[harmonic transition-state theory on rev-vdW-DF2] the reaction SiHI3* → SiI3* + H* on Si-terminated tetragonal WSi2(112) (remark: this method missed its lab check on barriers; a pose with a barely broken bond is lower; further bonds break past the saddle): decadic logarithm of the forward rate coefficient in s⁻¹ at 200 °C = 12.2, decadic logarithm of the forward rate coefficient in s⁻¹ at 300 °C = 12.4, decadic logarithm of the forward rate coefficient in s⁻¹ at 400 °C = 12.5
[RPBE//rev-vdW-DF2] reaction H2* → 2 H* on Si-terminated tetragonal MoSi2(112) precovered with 16.9 Si per nm², 1.24 nm² cell (remark: the surface itself rearranges; the layer rearranges into a lower form than its reference; the layer has a lower arrangement that the search missed; counts from the reactant's rearranged layer): activation energy (Ea) relative to the adsorbed reactant state = 0.77 eV, activation energy of the reverse reaction from the separately adsorbed products = 2.00 eV
[HSE06 on r2SCAN geometries] amorphous In-Ga-Zn oxide (In:Ga:Zn = 1:3:2), O vacancy (charge +1; the missing O was bonded to 1 In and 2 Zn; nearest metals In at 2.0 Å, Zn at 2.0 Å, Zn at 2.5 Å, In at 3.4 Å and In at 3.4 Å) (remark: not checked against measurements; a learned potential made the glass; this form is never the stable one in HSE06): rms width of the whole ESR spectrum from In, Ga and H hyperfine coupling = 352.4 mT, standard deviation of the full EPR spectrum due to In, Ga and H hyperfine splittings excluding the largest-contributing nucleus = 7.5 mT, normalized participation ratio of the spin density (~170-atom cell) = 0.038
[optB86b-vdW on r2SCAN geometries] TaSi2 (No. 180), interstitial Ti diffusion (remark: not checked against measurements): energy barrier for migration parallel to [001] = 0.54 eV, 3D migration barrier = 0.54 eV, E_sol of Ti at the highest saddle point (μ_Ti = E_bulk) = 4.91 eV
[harmonic transition-state theory on RPBE//rev-vdW-DF2] reaction PhEt* → cyclo[C(CHCH3)CHCHCHCHCH]* + H* on Mo(110), PhEt: ethylbenzene: decadic logarithm of the forward rate coefficient in s⁻¹ at 200 °C = 9.7, decadic logarithm of the forward rate coefficient in s⁻¹ at 300 °C = 10.3, decadic logarithm of the forward rate coefficient in s⁻¹ at 400 °C = 10.6, log10 of the reverse rate coefficient in s⁻¹ per surface site at 300 °C, for unit coverages of the reacting species = 7.3, log10 of the fraction of gas-phase collisions with the surface that lead to reaction at 300 °C = -0.7
[r2SCAN+rVV10//rev-vdW-DF2] elementary step Nb(CH3)Cl* + * → Nb(CH3)* + Cl* on NbSi2(10-12) with Si termination (remark: the same calculation in rev-vdW-DF2 missed its lab check): activation energy (Ea) relative to the adsorbed reactant state = 0.88 eV
[HISS] monoclinic HfO2 (P21/c), Cd on Hf's site, net spin 2 μB at charge +2 and 1 μB at charge +1 (remark: the same atoms are lower as another defect; the host also self-traps holes; such values missed their lab check): optical ionization energy (vertical) for hole detrapping from charge +2 = 2.18 eV
[ωB97M-V/C-PCM//B3LYP-D4] Si-O bond hydrolysis (Al silicate cluster: Si(OH)3-OAl(OH)2(H2O), acid: H3O⁺, solvent: water), 3 further explicit waters, etchant at 1 mol/L, associative path (remark: this method missed its lab check; in ωB97M-V/SMD it lies below a neighboring minimum, so is no barrier from that side; includes the metal's uptake of water; the metal may hold too few waters; forms with a further bridge, which can be much lower, were left out): Gibbs free energy of the first transition state (Si-O bond formation and 2 H transfers) relative to the separated reactants at 25 °C = 39.3 kJ mol⁻¹
[RPBE + transition-state theory with r2SCAN vibrations] Al adatom on fcc Al(311), ideal cut (remark: the same calculation in r2SCAN missed its lab check; a lower path may exist; no saddle was resolved above the path's highest minimum; the saddle point is unconfirmed): decimal logarithm of the defect diffusivity in cm²/s for surface migration across [0-11] at 300 °C = -7.3, log10 of the surface diffusivity δD_s perpendicular to [0-11] in cm³/s at 100 °C = -21.3, log10 of the surface diffusivity δD_s perpendicular to [0-11] in cm³/s at 300 °C = -17.2, log10 of the surface diffusivity δD_s perpendicular to [0-11] in cm³/s at 400 °C = -16.1
[GGA-PBEsol] wurtzite AlN co-doped with Mg (16.7% of cation sites) and Zr (16.7% of cation sites), stress-free, one quasi-random Al32Mg8Zr8N48 cell (remark: not checked against measurements): a = 3.251 angstrom, cell length c = 5.034 angstrom
[ωB97M-V//r2SCAN+rVV10] amorphous Al2O3 surface with an OH density of 7.2 nm⁻², tricarbonyl(cycloheptatriene)molybdenum adsorbed on a full inhibitor layer of acetic acid (bound by AcOH + OH* → C2H3O2* + H2O; 5.4 per nm²), 1.11 nm² cell (remark: not checked against measurements; one patch of a glass that a learned potential made; the reference layer relaxed to a lower form; the slab has a lower form): molecular ΔE_ads (negative for binding) = -0.80 eV
[ωB97M-V//r2SCAN+rVV10] bulk crystalline LiF (Fm-3m), etch reaction LiF(s) + NH3(g) → LiF(NH3)(g) (remark: only r2SCAN+rVV10 has a lab check's verdict): overall reaction energy per removed atom = 2.06 eV
[ωB97M-V//ωB97X-D3(BJ)] dissociative electron ionisation of isolated Ca(OH) (products: Ca, OH⁺, 2 e⁻) (remark: not checked against measurements): 0 K thermochemical threshold energy = 16.89 eV
[r²SCAN] polar orthorhombic Hf0.5Zr0.5O2 with Ce substituting for 12.5% of the cations, (111) film at -2% biaxial strain, one quasi-random Hf14Zr14Ce4O64 cell, single domain, axis 1 the long one and 3 along the polarization as counted from fluorite (remark: not checked against measurements): effective piezoelectric coefficient d33,f of a clamped film along the film normal = -4.73 pm/V
[r²SCAN] a-GaZnO (Ga:Zn = 1:1), Zn atom (bonded to 4 O; 3.65 Å from the defect) at interstitial H (charge -1; as H on metal; nearest metals Ga at 1.6 Å, Zn at 2.4 Å, Ga at 3.0 Å, Ga at 3.2 Å and Zn at 3.3 Å) (remark: such values missed their lab check; a learned potential made the glass; usually not the lowest form at this charge): QCC C_Q for Zn-67 = 20.9 MHz, EFG asymmetry parameter η = 0.55
[HSE] α-quartz SiO2 (No. 154), Mg_{Si}-H_{i} complex, charge 0, spin 1/2, about C1 symmetry, nucleus: O with 2 Si at 1.61 to 1.62 Å, 5.06 Å from the atom with the most spin: l = 1 component of the spin population in the atom's PAW sphere = 0.029 electrons